Relaxed structures from a DFT study of Fe on Al's site at the Al core of the 30° Shockley partial in AlAs (F-43m)

They can include metastable forms and reference structures, such as a clean host or a free molecule. Learned potentials proposed many of the starting structures, and made any amorphous part.

The defect in the dipole's cell (Al287As288Fe, net moment 5 μB), relaxed in r2SCAN:
576
Lattice="21.4726 -19.6914 0.9582 20.3661 19.6914 -0.876 0 0 16.0645" pbc="T T T"
As 12.513 9.421 -0.377
Al 14.851 10.231 -0.254
Al 28.769 10.235 -0.314
As 17.217 6.142 -0.206
As 24.186 6.13 -0.176
Al 26.499 6.944 -0.232
Al 19.543 6.952 -0.173
As 19.514 9.409 -0.187
As 26.465 9.402 -0.235
Al 21.835 10.223 -0.182
As 14.878 12.694 -0.228
Al 17.211 13.51 -0.153
Al 24.149 13.498 -0.177
Al 24.257 3.673 -0.12
As 21.835 12.682 -0.146
As 17.276 15.97 -0.064
As 24.171 15.958 -0.1
Al 15.238 0.417 0.037
Al 22.068 0.398 0.027
Al 19.609 16.806 -0.041
As 12.993 -0.46 0.126
Al 26.909 -2.864 0.223
Al 13.015 -2.924 0.28
As 29.341 -6.951 0.383
As 31.693 -3.597 0.37
Al 10.744 -6.309 0.465
Al 31.67 -6.081 0.473
As 10.778 -3.897 0.471
As 8.401 -7.014 0.593
Al 6.102 -2.9 0.711
Al 34.047 -2.819 0.827
As 6.151 -0.426 0.851
Al 3.911 0.446 0.958
As 41.281 -0.422 1.065
Al 38.98 0.411 1.129
As 34.212 -0.375 1.225
As 4.237 2.889 1.206
Al 6.596 3.69 1.273
As 6.654 6.15 1.373
Al 34.545 3.749 1.476
As 34.586 6.199 1.512
As 32.238 3.02 1.634
Al 9 6.938 1.554
Al 11.347 10.268 1.609
As 11.44 2.821 1.664
As 13.707 6.141 1.708
Al 29.955 7.006 1.657
As 29.938 9.453 1.676
As 9.598 -0.614 1.757
Al 13.764 3.682 1.783
Al 27.724 3.68 1.827
As 20.707 6.133 1.842
As 27.663 6.142 1.769
Al 23.025 6.947 1.832
Al 16.04 6.956 1.789
As 16.023 9.415 1.766
As 22.993 9.404 1.822
Al 18.351 10.229 1.82
Al 25.308 10.217 1.782
As 25.299 12.674 1.814
As 30.08 -0.43 1.918
As 18.457 2.861 1.891
As 25.42 2.857 1.893
Al 20.777 3.676 1.902
As 18.366 12.69 1.856
Al 20.688 13.509 1.873
Al 23.06 16.804 1.936
As 23.254 -0.423 2.037
Al 25.561 0.4 2.003
As 20.741 15.97 1.959
As 16.304 -0.415 2.101
Al 11.787 0.406 2.054
Al 18.608 0.408 2.053
As 18.761 -16.817 2.209
Al 21.074 -15.984 2.169
As 21.144 -13.523 2.246
Al 21.141 -6.153 2.246
As 21.08 -3.694 2.179
Al 16.438 -2.872 2.209
Al 23.397 -2.877 2.182
Al 16.527 -12.69 2.308
Al 23.465 -12.701 2.253
As 16.532 -10.235 2.332
As 23.485 -10.239 2.269
Al 18.848 -9.422 2.283
Al 25.815 -9.432 2.327
As 18.823 -6.965 2.266
As 25.81 -6.971 2.296
As 14.139 -3.706 2.308
As 28.098 -3.69 2.271
Al 30.422 -2.831 2.306
Al 32.213 0.668 2.302
Al 14.181 -6.166 2.351
Al 28.139 -6.147 2.366
Al 9.565 -3.015 2.397
As 30.496 -10.275 2.468
Al 11.894 -9.453 2.465
As 11.88 -7.003 2.497
As 32.84 -6.944 2.513
Al 7.24 -6.206 2.613
Al 35.184 -6.157 2.728
As 7.254 -3.754 2.669
Al 7.501 0.417 2.737
As 35.241 -3.697 2.815
Al 37.595 -2.885 2.91
As 2.843 -0.422 2.974
Al 0.551 0.421 3.033
As 37.82 -0.43 3.114
Al 35.518 0.373 3.215
As 7.819 2.827 3.266
As 35.666 2.856 3.444
Al 33.432 6.995 3.541
Al 10.188 3.594 3.606
As 10.182 6.078 3.591
As 12.513 9.419 3.641
Al 31.144 3.823 3.675
As 31.102 6.257 3.662
Al 12.511 6.943 3.694
Al 28.779 10.245 3.699
As 14.943 2.858 3.831
As 28.888 2.859 3.824
As 17.212 6.134 3.812
As 24.192 6.135 3.837
Al 19.539 6.949 3.844
Al 26.503 6.956 3.781
As 19.516 9.408 3.829
As 26.472 9.414 3.78
Al 14.848 10.236 3.763
Al 21.838 10.226 3.834
As 14.869 12.701 3.791
Al 24.164 13.509 3.839
As 21.948 2.857 3.919
Al 17.276 3.676 3.881
Al 24.256 3.676 3.893
As 21.847 12.688 3.869
Al 17.203 13.512 3.866
As 24.218 15.974 3.914
As 26.688 -0.422 4.045
Al 22.094 0.402 4.034
Al 28.993 0.381 3.963
As 17.259 15.972 3.961
Al 19.589 16.804 3.979
As 19.795 -0.421 4.053
Al 15.083 0.41 4.076
As 22.222 -16.809 4.171
Al 17.601 -15.994 4.231
Al 24.552 -15.98 4.179
As 17.607 -3.697 4.213
As 24.575 -3.697 4.213
Al 19.914 -2.876 4.179
Al 26.897 -2.869 4.246
As 12.746 -0.427 4.19
As 17.669 -13.529 4.301
As 24.626 -13.52 4.265
Al 19.983 -12.706 4.262
Al 26.96 -12.705 4.33
As 20.002 -10.244 4.29
As 26.997 -10.241 4.347
Al 22.323 -9.427 4.283
As 15.354 -6.975 4.342
As 22.307 -6.968 4.265
Al 17.663 -6.153 4.277
Al 24.631 -6.154 4.29
Al 12.957 -2.883 4.301
As 13.07 -10.253 4.442
Al 15.376 -9.429 4.353
As 29.346 -6.946 4.398
As 31.707 -3.588 4.382
Al 29.332 -9.421 4.452
Al 10.689 -6.149 4.489
Al 31.676 -6.076 4.487
As 10.645 -3.657 4.501
As 8.394 -6.993 4.608
Al 6.174 -2.898 4.723
Al 34.085 -2.849 4.829
As 6.437 -0.431 4.817
Al 4.095 0.415 4.944
Al 32.283 0.667 4.891
As 41.215 -0.423 5.094
Al 38.918 0.413 5.166
As 4.267 2.873 5.213
As 34.423 -0.442 5.26
Al 6.614 3.679 5.271
As 6.663 6.143 5.377
Al 34.569 3.754 5.477
As 34.594 6.202 5.531
Al 9.004 6.938 5.563
Al 11.347 10.27 5.624
As 11.396 2.791 5.705
As 32.281 2.998 5.654
As 13.694 6.122 5.729
Al 29.949 7.016 5.687
As 29.936 9.46 5.696
Al 13.74 3.657 5.809
Al 27.714 3.685 5.816
As 27.658 6.146 5.782
Al 16.031 6.946 5.805
Al 23.027 6.945 5.846
As 16.019 9.408 5.78
As 22.992 9.402 5.838
Al 18.349 10.225 5.834
Al 25.307 10.213 5.799
As 25.294 12.668 5.836
As 18.463 2.861 5.904
As 25.412 2.858 5.906
Al 20.781 3.676 5.917
As 20.709 6.132 5.857
As 18.367 12.686 5.868
Al 20.69 13.509 5.884
Al 23.065 16.809 5.937
As 30.277 -0.363 5.961
Al 18.623 0.407 6.036
Al 25.529 0.401 6.034
As 20.747 15.97 5.965
As 16.325 -0.421 6.053
As 23.231 -0.425 6.065
As 18.745 -16.815 6.226
Al 21.063 -15.984 6.188
As 21.076 -3.694 6.203
Al 16.439 -2.877 6.209
Al 23.393 -2.878 6.202
As 21.139 -13.523 6.264
Al 16.533 -12.687 6.324
Al 23.461 -12.698 6.271
As 23.492 -10.238 6.298
Al 18.847 -9.421 6.304
Al 25.821 -9.422 6.344
As 18.821 -6.963 6.29
As 25.82 -6.96 6.312
Al 21.138 -6.15 6.268
As 14.141 -3.714 6.285
As 28.123 -3.667 6.283
Al 30.452 -2.794 6.319
Al 11.656 0.391 6.272
As 16.533 -10.232 6.354
Al 11.894 -9.456 6.448
As 11.883 -7.009 6.443
Al 14.185 -6.172 6.35
Al 28.151 -6.132 6.382
As 30.497 -10.276 6.482
As 32.837 -6.943 6.53
Al 7.235 -6.218 6.641
Al 9.536 -3.011 6.634
As 7.231 -3.771 6.723
Al 35.18 -6.156 6.754
As 35.228 -3.695 6.858
Al 37.579 -2.878 6.938
As 2.872 -0.414 6.919
Al 0.573 0.421 7.001
Al 7.367 0.442 6.96
As 37.769 -0.419 7.174
As 9.54 -0.605 7.257
Al 35.468 0.434 7.304
As 7.78 2.862 7.303
As 35.665 2.893 7.473
Al 10.165 3.612 7.636
As 10.173 6.091 7.609
Al 33.426 7.003 7.555
Al 31.122 3.759 7.666
As 31.112 6.211 7.668
Al 12.508 6.946 7.71
As 12.513 9.421 7.656
Al 28.769 10.235 7.719
As 14.966 2.86 7.844
As 28.854 2.884 7.83
As 17.217 6.142 7.827
Al 26.499 6.945 7.8
As 19.514 9.409 7.846
As 26.465 9.402 7.798
Al 14.85 10.231 7.778
As 14.877 12.694 7.804
Al 29.028 0.434 7.913
As 21.945 2.855 7.938
Al 17.287 3.687 7.893
Al 24.257 3.674 7.912
As 24.186 6.131 7.856
Al 19.543 6.952 7.859
Al 21.835 10.223 7.85
As 21.835 12.682 7.886
Al 17.21 13.511 7.879
Al 24.149 13.498 7.856
As 24.171 15.958 7.933
As 26.727 -0.412 8.032
As 17.276 15.97 7.969
Al 19.609 16.806 7.991
As 19.758 -0.417 8.078
Al 15.238 0.417 8.069
Al 22.068 0.399 8.059
As 22.229 -16.811 8.178
Al 24.56 -15.983 8.184
As 17.59 -3.69 8.231
As 24.584 -3.691 8.226
Al 19.901 -2.872 8.196
As 12.993 -0.46 8.158
Al 17.607 -15.988 8.255
As 17.671 -13.524 8.32
As 24.629 -13.523 8.273
Al 19.985 -12.704 8.281
Al 26.965 -12.716 8.34
As 20.005 -10.243 8.308
Al 22.323 -9.423 8.305
As 22.311 -6.965 8.282
Al 17.652 -6.149 8.296
Al 24.636 -6.149 8.305
Al 13.015 -2.924 8.313
Al 26.908 -2.862 8.255
As 26.996 -10.249 8.361
Al 15.364 -9.424 8.369
As 15.338 -6.967 8.362
As 29.342 -6.951 8.415
As 31.692 -3.597 8.402
As 13.05 -10.232 8.458
Al 29.33 -9.427 8.467
Al 10.744 -6.309 8.497
Al 31.671 -6.081 8.506
As 10.779 -3.897 8.503
As 8.401 -7.014 8.626
Al 6.102 -2.9 8.744
Al 34.047 -2.819 8.859
As 6.15 -0.426 8.883
Al 3.911 0.446 8.99
As 41.281 -0.422 9.097
Al 38.98 0.411 9.162
As 4.236 2.889 9.239
As 34.212 -0.375 9.258
Al 6.596 3.689 9.305
As 6.653 6.15 9.406
Al 34.545 3.749 9.509
As 34.585 6.199 9.544
Al 8.999 6.938 9.586
Al 11.346 10.268 9.642
As 11.44 2.821 9.697
As 32.238 3.02 9.667
As 13.707 6.141 9.74
Al 29.955 7.007 9.689
As 29.939 9.453 9.709
As 9.598 -0.614 9.789
Al 13.764 3.682 9.815
As 27.663 6.142 9.802
Al 16.04 6.956 9.822
As 16.022 9.415 9.799
Al 25.308 10.217 9.814
As 25.299 12.674 9.847
As 18.458 2.862 9.923
As 25.42 2.858 9.925
Al 20.777 3.676 9.934
Al 27.724 3.681 9.859
As 20.707 6.133 9.874
Al 23.026 6.947 9.864
As 22.993 9.405 9.854
Al 18.351 10.229 9.852
As 18.365 12.689 9.889
Al 20.688 13.509 9.905
As 30.08 -0.43 9.95
Al 25.562 0.401 10.035
As 20.741 15.97 9.992
Al 23.059 16.804 9.968
As 16.304 -0.415 10.133
As 23.255 -0.422 10.069
Al 11.787 0.406 10.086
Al 18.608 0.409 10.085
As 18.76 -16.817 10.241
Al 21.074 -15.986 10.202
As 21.08 -3.692 10.212
Al 16.438 -2.872 10.242
Al 23.397 -2.876 10.215
As 21.143 -13.526 10.279
Al 16.527 -12.691 10.34
Al 23.466 -12.706 10.288
As 23.491 -10.245 10.315
Al 18.845 -9.422 10.319
As 18.823 -6.964 10.301
As 25.811 -6.97 10.329
Al 21.139 -6.149 10.283
As 14.139 -3.706 10.34
As 28.098 -3.689 10.303
Al 30.422 -2.831 10.339
Al 32.213 0.668 10.335
As 16.532 -10.235 10.364
Al 25.818 -9.43 10.359
Al 14.181 -6.166 10.383
Al 28.14 -6.147 10.399
Al 9.565 -3.015 10.429
As 30.495 -10.275 10.501
Al 11.895 -9.452 10.497
As 11.88 -7.003 10.529
As 32.84 -6.944 10.545
Al 7.24 -6.206 10.645
As 7.254 -3.755 10.701
Al 35.184 -6.157 10.76
As 35.241 -3.697 10.848
Al 7.501 0.417 10.769
Al 37.595 -2.885 10.943
As 2.843 -0.422 11.007
As 37.82 -0.43 11.147
Al 0.551 0.42 11.066
Al 35.518 0.373 11.247
As 7.819 2.827 11.298
As 35.666 2.856 11.477
Al 10.188 3.594 11.638
As 10.182 6.078 11.623
Al 33.433 6.995 11.573
Al 31.144 3.823 11.708
As 31.103 6.257 11.695
Al 12.511 6.943 11.726
As 12.513 9.418 11.673
Al 28.78 10.245 11.731
As 17.212 6.134 11.844
Al 26.503 6.957 11.814
As 26.472 9.414 11.812
Al 14.848 10.235 11.796
As 14.869 12.7 11.823
As 14.943 2.858 11.863
As 28.888 2.859 11.856
Al 17.276 3.676 11.913
Al 24.257 3.676 11.925
As 24.192 6.135 11.87
Al 19.539 6.949 11.876
As 19.516 9.408 11.861
Al 21.838 10.226 11.867
As 21.847 12.688 11.901
Al 17.203 13.511 11.899
Al 24.164 13.509 11.871
As 24.219 15.974 11.946
Al 28.993 0.381 11.995
As 21.948 2.857 11.951
As 17.259 15.971 11.994
Al 19.589 16.804 12.011
As 19.794 -0.419 12.085
As 26.688 -0.422 12.077
Al 15.083 0.41 12.108
Al 22.094 0.402 12.066
As 22.223 -16.81 12.204
Al 24.552 -15.981 12.214
As 17.607 -3.696 12.245
As 24.575 -3.697 12.245
Al 19.913 -2.875 12.21
As 12.746 -0.427 12.223
Al 17.601 -15.994 12.263
As 17.669 -13.529 12.333
As 24.626 -13.521 12.299
Al 19.983 -12.706 12.296
As 20.001 -10.244 12.325
Al 22.322 -9.427 12.323
As 22.306 -6.968 12.3
Al 17.663 -6.153 12.311
Al 24.63 -6.154 12.323
Al 12.957 -2.883 12.333
Al 26.897 -2.869 12.278
Al 26.959 -12.706 12.363
As 26.995 -10.241 12.38
Al 15.376 -9.428 12.384
As 15.354 -6.974 12.375
As 29.345 -6.946 12.431
As 31.707 -3.588 12.414
As 13.07 -10.253 12.474
Al 29.331 -9.421 12.486
Al 10.689 -6.149 12.521
Al 31.676 -6.076 12.52
As 10.645 -3.657 12.534
As 8.394 -6.993 12.641
Al 6.174 -2.898 12.755
As 6.437 -0.431 12.849
Al 34.085 -2.85 12.862
Al 32.283 0.667 12.923
Al 4.095 0.415 12.976
As 41.215 -0.423 13.127
Al 38.918 0.413 13.198
As 4.267 2.872 13.247
As 34.423 -0.442 13.292
Al 6.614 3.679 13.304
As 6.663 6.143 13.41
Al 34.569 3.754 13.509
As 34.594 6.203 13.563
Al 9.004 6.938 13.595
As 11.396 2.791 13.738
As 32.281 2.998 13.687
Al 29.949 7.015 13.719
As 29.936 9.46 13.729
Al 11.346 10.27 13.656
Al 13.74 3.657 13.841
Al 27.714 3.685 13.849
As 13.695 6.122 13.761
As 27.658 6.146 13.815
Al 16.031 6.946 13.837
As 16.019 9.408 13.812
Al 25.307 10.213 13.831
As 18.463 2.861 13.936
As 25.412 2.858 13.938
Al 20.781 3.676 13.949
As 20.709 6.132 13.889
Al 23.027 6.945 13.878
As 22.992 9.402 13.87
Al 18.349 10.225 13.867
As 18.367 12.685 13.9
As 25.294 12.668 13.868
Al 20.69 13.509 13.917
As 30.277 -0.364 13.993
As 20.747 15.97 13.997
Al 23.065 16.809 13.969
As 16.325 -0.421 14.085
As 23.231 -0.426 14.098
Al 18.623 0.408 14.068
Al 25.528 0.4 14.066
Al 21.063 -15.983 14.22
As 21.076 -3.693 14.234
Al 16.439 -2.877 14.241
Al 23.392 -2.879 14.234
As 18.746 -16.815 14.258
As 21.139 -13.522 14.296
Al 23.46 -12.693 14.306
As 23.483 -10.232 14.344
Al 18.849 -9.421 14.34
As 18.822 -6.964 14.323
As 25.818 -6.961 14.345
Al 21.139 -6.151 14.304
As 14.141 -3.714 14.318
As 28.123 -3.668 14.315
Al 11.656 0.391 14.305
Al 16.533 -12.687 14.356
As 16.534 -10.232 14.387
Al 25.816 -9.423 14.379
Al 14.185 -6.172 14.383
Al 28.15 -6.132 14.414
Al 30.452 -2.794 14.351
As 30.497 -10.276 14.515
Al 11.894 -9.456 14.481
As 11.882 -7.009 14.476
As 32.837 -6.943 14.562
Al 7.235 -6.218 14.673
Al 9.536 -3.011 14.666
Al 35.18 -6.156 14.787
As 7.231 -3.771 14.756
As 35.228 -3.695 14.89
Al 37.579 -2.878 14.971
As 2.872 -0.414 14.951
Al 0.573 0.421 15.034
Al 7.368 0.442 14.992
As 37.769 -0.419 15.206
As 9.54 -0.605 15.289
Al 35.468 0.435 15.336
As 7.78 2.862 15.336
As 35.665 2.893 15.506
As 10.173 6.091 15.642
Al 33.426 7.003 15.587
Al 10.165 3.612 15.668
Al 31.121 3.759 15.698
As 31.111 6.211 15.7
Al 12.508 6.946 15.742
Al 29.028 0.433 15.946
As 14.966 2.86 15.876
As 28.854 2.883 15.862
Al 17.287 3.688 15.925
As 21.945 2.854 15.97
As 19.758 -0.417 16.11
As 26.726 -0.414 16.064
As 22.229 -16.81 16.211
Al 24.56 -15.981 16.216
Al 19.9 -2.872 16.229
Al 17.609 -15.988 16.287
As 24.629 -13.521 16.305
Al 19.986 -12.699 16.314
As 20.021 -10.236 16.34
Fe 22.325 -9.426 16.339
As 22.309 -6.983 16.312
Al 24.631 -6.154 16.338
Al 17.651 -6.149 16.328
As 17.589 -3.69 16.264
As 24.583 -3.693 16.259
As 17.672 -13.524 16.352
Al 26.965 -12.716 16.372
As 26.995 -10.249 16.394
Al 15.365 -9.425 16.402
As 15.338 -6.967 16.394
As 13.05 -10.232 16.491
Al 29.328 -9.427 16.499
